Computed values

formula  space group  theory  average Bader charge of C [e]  average Bader charge of H [e]  average Bader charge of O [e]  average Bader charge of N [e]
C$_{20}$H$_{16}$N$_2$O$_8$  P-1  r2SCAN+rVV10  0.43  0.24  -1.23  -1.30